In6P3As2Sb [P3m1], substitutional Te impurity at the As site (site 2 of 2), on 1 of 6 sublattice sites; DFT (PBE) (remark: doubtful: it includes the strain energy of another functional's geometry); substitution energy 0.21 eV
InGaAl2O6 [R3], substitutional Sn impurity at the In site, on 1 of 4 sublattice sites; PBE+D3(BJ) (remark: doubtful: it includes the strain energy of another functional's geometry); substitution energy 1.53 eV
SnGe4STe4 [Cm], substitutional Sb impurity at the Te site (site 2 of 4), on 1 of 12 sublattice sites; rev-vdW-DF2; substitution energy 0.73 eV
kesterite Cu2ZnSiSe4, substitutional In impurity at the Zn site, on 1 of 4 sublattice sites; DFT (r2SCAN); substitution energy 1.66 eV
ordered Ge0.7Si0.3 [Cm], substitutional As impurity at the Si site (site 1 of 3), on 1 of 9 sublattice sites; DFT (PBEsol); substitution energy 0.54 eV
Sb2Se2Te [R3m], Cl substituting for Te, under +2% of biaxial strain in the (0001) plane, 1 in 7; PBE+D3(BJ); substitution energy -0.32 eV
ζ′-Au5Sn, substitutional Cd impurity at the Sn site, on 1 of 4 sublattice sites; MACE-MPA-0 (machine-learned potential); substitution energy -0.29 eV
SnSi2Ge3 [P1], Ga substituting for Sn (site 2 of 2), 1 in 4; rev-vdW-DF2 (remark: doubtful: it includes the strain energy of another functional's geometry); substitution energy -0.31 eV
BiRuO3 [R3c], substitutional Sn impurity at the Bi site, on 1 of 6 sublattice sites; SevenNet-l3i5 (machine-learned potential) (remark: doubtful: it relaxed to a cell whose proportions differ from the given one's by over 8%); substitution energy -0.03 eV
CdZnSn2O6 [R3], Bi substituting for Sn (site 1 of 2), 1 in 8; DFT (PBEsol); substitution energy 2.42 eV
MoAl2 [Cmmm], substitutional Cd impurity at the Al site (site 2 of 3), on 1 of 36 sublattice sites; DFT (r2SCAN) (remark: doubtful); substitution energy 1.62 eV
BaCaTi2O6 [Amm2], substitutional Pb impurity at the Ba site, on 1 of 4 sublattice sites; DFT (PBEsol); substitution energy 4.21 eV